Computed values

We ran r²SCAN on a Ga atom (bonded to 4 O; 3.65 Å from the defect) at an O vacancy holding one H (charge +1; as H on metal; the missing O was bonded to 2 Ga and 2 Zn; nearest metals Zn at 1.9 Å, Ga at 1.9 Å, Zn at 2.4 Å, Ga at 2.4 Å and Zn at 3.4 Å) in amorphous Ga-Zn oxide (Ga:Zn = 2:1) (remark: not checked against measurements; a learned potential made the glass; without the cell's charged background, about 0.2 eV higher per unit of positive charge; with the core hole its sign may differ) and found that its initial-state ΔBE(Ga 1s) vs. the Ga mean in the defect-free film is 0.28 eV and its initial-state ΔBE(Ga 1s) vs. the same atom without the defect is -0.03 eV.
We ran RPBE on diffusion of the pair of substitutional Sn and a vacancy on Si sites along the Σ11 (113)[1-10] symmetric tilt grain boundary in fluorite NiSi2 (remark: not checked against measurements) and found that its Em along [1-10] is 1.86 eV, its Em along [33-2] is 2.70 eV, its lowest activation energy for migration along the boundary minus that in the bulk is 0.56 eV and its migration barrier in the easiest direction minus the bulk's, plus the segregation energy is -0.96 eV.
We ran r²SCAN on Ca-W co-doped m-ZrO2 (P21/c), 3.12 cat% Ca and 3.12 cat% W (no applied stress, one SQS realization with cell contents Zr30CaWO64) (remark: not checked against measurements) and found that its smallest pseudocubic lattice constant is 5.157 Å, its intermediate pseudocubic lattice parameter is 5.226 Å and its largest of the three pseudocubic cell lengths is 5.329 Å.
We ran HSE on F on O's site next to F on O's site in HfO2 in Pca21 (charge -1, spin 1/2, on the O site with 3 Hf at a mean 2.10 Å and the O site with 4 Hf at a mean 2.18 Å, about C1 symmetry, nucleus: Hf with 5 O at 2.10 to 2.21 Å and 2 F at 2.12 to 2.20 Å, 3.44 Å from the atom with the most spin) (remark: hardly checked against measurements for such a metal; this charge is never the stable one; the electron may be partly the host's own; the orbital term is left out, and may be large; the isotropic part lacks core polarization) and found that its smallest-magnitude principal value of the ¹⁷⁷Hf hyperfine tensor is 37.3 MHz, its ¹⁷⁷Hf HFC principal value Aii (second largest in magnitude) is 46.9 MHz and its hafnium-177 hyperfine interaction tensor eigenvalue farthest from zero is 55.5 MHz.
We ran PW6B95-D3(BJ)//ωB97X-D3(BJ) on the gas-phase reaction Mo(MeCp)(CO)(NO) + Si(CH3)(OSiH3)3 → Mo(Si(OSiH3)3)(MeCp)(CH3)(CO)(NO) (second reactant: a molecular model of a methyl; surface modeled: a low-k organosilicate) (remark: not checked against measurements; part of the path wasn't followed, so the barrier may be higher) and found that its enthalpy of activation at 298 K (singlet pathway, from separated reactants) is -16.9 kJ/mol.
When the reaction N2H4 → NHNH2* + H* (dissociative adsorption) on GaAs(110) surface without adsorbates (A = 1.35 nm² per surface cell) is calculated with rev-vdW-DF2//r²SCAN+rVV10 (remark: r2SCAN+rVV10 missed its lab check on barriers), the ΔE‡ (from the adsorbed state) is 1.77 eV, the ETS − E(separated reactants) is 0.54 eV and the reverse barrier is 0.88 eV.
We ran GGA-PBEsol on polar Pca2₁ Hf0.5Zr0.5O2 with cation-site fractions of 6.25% Sr and 12.5% Nb (all stresses relaxed to zero, one SQS model Hf13Zr13Nb4Sr2O64, homogeneous (not domain-wall) switching with polar and spacer layers swapped) (remark: not checked against measurements) and found that its energy offset of the reversed-polarization state from the starting state, without dopant migration is 5.3 meV per formula unit and its ½ΔP on switching, c-axis component is 51.4 μC/cm2.
We ran HSE06 on r²SCAN geometries on heavily doped InGaZnO4 (R3m) in which 1.4×10²¹ manganese atoms per cm³ replace 11.1% of the gallium atoms (non-SOC calculation, crystal with distinct Ga and Zn layers, ordered array of charge-neutral dopants, undoped lattice constants from r2SCAN) (remark: not checked against measurements) and found that its Mn d-band center (majority spin, in the conduction band) relative to the valence band maximum is 3.80 eV, its low-energy edge of the majority-spin manganese d level in the conduction band, referenced to the valence band top is 3.73 eV, its top of the majority-spin Mn d level in the conduction band above the valence band edge is 3.88 eV, its fractional occupation of the majority-spin Mn d level in the CB is 0.0 % and its localisation on the Mn atom of the majority-spin Mn d band in the conduction band is 53 %.
We ran RPBE on Mg at the Ir Σ3 (112)[1-10] symmetric tilt GB (fcc) (A = 0.72 nm² per solute) (remark: only its sign in r2SCAN was checked against measurements) and found that its Rice-Wang change in work of separation per solute atom, solute at its most stable site on either fracture surface (negative if embrittling) is -1.06 eV.
When the aqueous cleavage of the Si-N bond of Si(NHSiH3)(NH2)2-NH2 (a cluster model of silicon nitride) by OH⁻ with N(CH3)4⁺ (3 further explicit waters, etchant at 1 mol/L, its parts already together, associative path) is calculated with LC-ωPBE-D3(BJ)/SMD//B3LYP-D4 (remark: this method missed its lab check; ωB97M-V's Si-N barriers are far below those from measured etch rates), the Gibbs free energy barrier at 25 °C (largest rise from the reactants or any preceding minimum) is 69.3 kJ/mol and the log10 of the Eyring rate constant per bond (s⁻¹) at 25 °C and 1 M preassociated etchant is 0.6.
When the etch step *Ga + *OH + HF(g) → *Ga-F + H2O(g) (HF turning OH into H2O; once the site has reacted with 1 HF) on bare β-Ga2O3(010) (1.37 nm² cell) is calculated with r²SCAN+rVV10 (remark: the surface is metastable, as it has a lower form; charges from the smooth valence density), the Bader charge of the reacting O atom at the transition state is -1.32 e, the Bader charge of the reacting F atom at the transition state is -0.77 e and the Bader charge of the reacting H atom at the transition state is 0.75 e.
We ran r²SCAN+rVV10 on one He atom in non-crystalline GeSe (at one cell's bottleneck, in a ring of 11 Ge and 8 Se atoms, centred 2.29 Å from the nearest atom of the undisturbed glass, closest contact He to Ge 2.53 Å) (remark: not checked against measurements; a learned potential made the glass) and found that its overall permeation barrier along the optimal minimum-energy path (MEP) through the glass, referenced to the isolated gas species is 0.74 eV, its diffusion barrier (highest point on the lowest-barrier path through the glass, relative to the lowest-energy site) is 0.67 eV and its ZPE correction to the permeation barrier is 0.05 eV.
We ran ωB97M-V/SMD//B3LYP-D4 on the wet-etch step in which aqueous F⁻ breaks the Al-N bond of the AlN cluster model AlCl2(H2O)-NHAl(OH)2(H2O) (explicit solvation by 3 further H2O, 1 mol dm⁻³ etchant, mechanism in which the metal first coordinates the new ligand) (remark: this method missed its lab check; includes the metal's uptake of water; the metal may hold too few waters; forms with a further bridge, which can be much lower, were left out) and found that its electronic energy of the reactant complex relative to the isolated reactants is -114.4 kJ/mol, its electronic energy of the first saddle point (Al–F bond making with 2 H transfers) relative to the separated-reactant asymptote is -62.7 kJ/mol, its electronic energy of the intermediate (bond intact, new non-water ligand on the metal) relative to separated reactants is -140.4 kJ/mol, its ΔE_elec of the Al–N bond-breaking transition state TS2 vs. separated reactants is -67.8 kJ/mol and its electronic energy ΔE of the product complex referenced to the free reactants is -153.2 kJ/mol.
We ran harmonic transition-state theory on rev-vdW-DF2 on the Ti(C6H6)2* → Ti(C6H6)* + C6H6* step on Si-terminated C54 TiSi2(111) at an I pre-coverage of 5.5 nm⁻² (in-plane cell area 1.82 nm²) (remark: this method missed its lab check on clean surfaces' barriers; DFT didn't follow the whole path; may be too fast, as any rise to the separated fragments isn't counted) and found that its log10 of the forward rate constant in s⁻¹ at 200 °C is 9.3, its log10 of the forward rate constant in s⁻¹ at 300 °C is 9.9, its log10 of the forward rate constant in s⁻¹ at 400 °C is 10.4 and its log10 of the reactive sticking coefficient at 300 °C, neglecting site blocking by the layer is 0.0.
We ran optB88-vdW//rev-vdW-DF2 on the reaction Rh(acac)(cod)* → Rh(cod)* + acac* on Rh(111) precovered with 10.2 Si per nm² (1.57 nm² cell, acac: acetylacetonate, cod: 1,5-cyclooctadiene) (remark: the same calculation in rev-vdW-DF2 missed its lab check on clean surfaces' barriers; a bond is so stretched that an adsorbate may be little more than its pieces; an adsorbed state may be short-lived; only an estimate, as no saddle converged) and found that its activation energy (Ea) relative to the adsorbed reactant state is 0.29 eV.
We ran r²SCAN+rVV10 on a lone Rh adatom at a square-microfaceted A step on Ni(111) (remark: this method missed its lab check on metal adatoms) and found that its energy change on adsorbing a free atom at the step's foot (negative if bound) is -5.412 eV.
We ran LAK on r²SCAN geometries on an O atom (bonded to 3 In; 3.55 Å from the defect) at interstitial H (charge -1; as a hydroxyl; nearest metals Zn at 2.4 Å, Ga at 2.4 Å, Ga at 2.5 Å, Ga at 2.7 Å and In at 2.9 Å) in amorphous In-Ga-Zn-O (In:Ga:Zn = 3:2:1) (remark: such values missed their lab check; a learned potential made the glass; metals trap two of the electrons, and in HSE06 such forms are almost never as stable as charge +1; includes a lasting rearrangement of the glass) and found that its NQCC C_Q for ¹⁷O is 3.58 MHz.
When an Hf atom inserted into amorphous HfO2 (charge state +4, EF at midgap, averaged over the lowest-energy site of each cell) is calculated with DD-PBE0 on r²SCAN geometries (remark: not checked against measurements; a learned potential made the glass; the glass settled further in some cells), the solution energy relative to an isolated Hf atom is -11.21 eV.
We ran PW6B95-D3(BJ)//ωB97X-D3(BJ) on the abstraction reaction Sn(CH3)4 + O → Sn(CH2)(CH3)3 + OH in the gas phase and found that its enthalpy change of the reaction at 298 K is 1.3 kJ/mol.
We ran PBEsol ΔSCF on r²SCAN+rVV10 geometries on a surface Pt atom (bonded to 9 Pt, and to Cl of the adsorbate; level with the adsorbate-free surface's top heavy atom; one of 3 alike) beside adsorbed atomic Cl on pristine platinum (111) substrate (θ = 0.94 nm⁻²) and found that its BE(Pt 4f7/2) relative to the Fermi edge with single-line experimental calibration is 70.94 eV and its Pt 4f7/2 BE shift from the substrate signal is -0.12 eV.
When the reaction Si-H* + Ge(NMe2)4 → Si-Ge(NMe2)3* + HNMe2 (ligand exchange on a hydrogen-ended surface) on H-terminated Si(100)-(2×1) with one H per dimer atom (in-plane supercell area of 1.18 nm²) is calculated with RPBE//r²SCAN+rVV10 (remark: not checked against measurements), the E_ads before reaction (negative = bound) is 0.56 eV, the ΔE from infinitely separated reactants to infinitely separated products is 0.11 eV, the reaction energy from isolated reactants to adsorbed products (before desorption) is 0.31 eV and the energy change on desorption of the product molecule (adsorbed → gas) is -0.19 eV.
When interstitial H near the interface of pseudomorphic Ge on Si(001) (4.1 Å into the Si from interface 1, bonded to 2 Si at charge +1, bonded to 1 Si at charge -1) is calculated with TASK (remark: one site in one model; shallow levels aren't counted), the charge state stable for all Fermi levels in the Ge band gap is -1 e.
When Li on Al's site next to a vacancy of N in wurtzite AlN in P63mc (charge -2, spin 1/2, about Cs symmetry, nucleus: Al with 4 N at 1.86 to 1.91 Å, 5.86 Å from the atom with the most spin, mean of 2 alike) is calculated with HSE, the ²⁷Al quadrupolar coupling constant is -3.36 MHz, the quadrupolar asymmetry parameter ηQ is 0.86, the atomic spin population (Voronoi partitioning) is 0.009 electrons, the s-orbital spin population in the atom's PAW sphere is 0.002 electrons, the l = 1 component of the spin population in the atom's PAW sphere is 0.003 electrons and the integrated d spin density inside the atomic PAW sphere is 0.001 electrons.
We ran LAK on r²SCAN geometries on a Zn atom (bonded to 3 O; to 4 O without the defect; 1.44 Å from the defect) at an O vacancy (charge 0; the missing O was bonded to 2 In and 2 Zn; nearest metals Zn at 1.4 Å, Zn at 1.5 Å, In at 2.4 Å, In at 2.6 Å and Zn at 3.6 Å) in amorphous In-Ga-Zn-O (In:Ga:Zn = 3:1:1) (remark: such values missed their lab check; a learned potential made the glass; the sign means little, as η is near 1) and found that its C_Q(⁶⁷Zn) is -18.5 MHz.
When wurtzite ZnS with Ca on 4.17% of the cation sites (stress-free, one quasi-random Zn46Ca2S48 cell, uniform polarization reversal through the layered hexagonal structure) is calculated with r²SCAN (remark: not checked against measurements), the polarisation switching barrier is 316.5 meV per formula unit, the energy offset of the reversed-polarization state from the starting state, without dopant migration is 0.0 meV per formula unit and the ½ΔP on switching, c-axis component is 62.3 μC/cm2.
We ran GGA-PBEsol on ZrO2 in the polar orthorhombic Pca2_1 structure with Sr replacing 3.12% of the cations and O vacancies on 1.56% (compensating) and 1.56% (uncompensated) of the O sites (no applied stress, one SQS realization with cell contents Zr31SrO62) (remark: not checked against measurements) and found that its a is 5.261 Å, its b lattice parameter is 5.052 Å and its c lattice parameter is 5.088 Å.
When Ir on B's site in ZrB2 in P6/mmm is calculated with PBEsol on r²SCAN geometries (remark: not checked against measurements; may not be converged with the cell's size), the solution energy of Ir relative to bulk Ir and bulk B is 4.72 eV.
When AlF3* dissociation to AlF2* + F* on the RuAl(110) surface exposing both Al and Ru is calculated with optB88-vdW//rev-vdW-DF2 (remark: this method puts whole depositions too far uphill), the reaction energy with each species adsorbed separately is 0.43 eV.
When an extra hydrogen atom in an interstitial position near the boundary between HfO2 (amorphous) and WS2 (monolayer) (4.3 Å into the amorphous HfO2 from interface 1, bonded to 1 Hf + 1 O at charge +1, bonded to 2 Hf at charge -1, Fermi level at the VBM of monolayer WS2, against H2 molecules) is calculated with HISS (remark: one site in one model; its depth differs with its charge; not checked against measurements), the E^f (q = -1) is 3.15 eV.
We ran ωB97M-V//ωB97X-D3(BJ) on the reactant complex of the gas-phase oxygen transfer TaHCp2 + N2O → TaH(O)Cp2 + N2 (triplet) (remark: not checked against measurements; strong spin-orbit coupling is left out) and found that its 298 K enthalpy referenced to the isolated reactants is -36.2 kJ/mol.
When a complex of a Sc substitutional on Si and a Si vacancy defect in 4H-SiC in P63mc (kk configuration on Si sites, total magnetic moment 2 μ_B for q = -1 and 3 μ_B for q = -2, metastable configuration for q = -2) is calculated with DD-r²SCAN (remark: the same atoms are lower as another defect; the spin is unsure; the pair isn't bound at some charges), the configuration coordinate displacement ΔQ for the -1/-2 transition is 3.69 amu^½ Å and the max. atomic displacement, -1/-2 is 0.64 Å.
When a Ga atom (bonded to 4 O; 3.61 Å from the defect) at an O vacancy with one H 3.4 Å away (charge -1; as H on metal; the missing O was bonded to 3 In and 1 Ga; the metals nearest to the vacant site are In at 1.5 Å, In at 2.0 Å, Ga at 2.2 Å, In at 3.3 Å and Ga at 3.6 Å) in amorphous indium gallium oxide with an atomic In:Ga ratio of 1:1 is calculated with HSE06 on r²SCAN geometries (remark: such values missed their lab check; a learned potential made the glass; metals trap two of the electrons, and in HSE06 such forms are almost never as stable as charge +1; the sign means little, as η is near 1), the ⁷¹Ga quadrupole coupling C_Q (eQV_zz/h) is 14.4 MHz.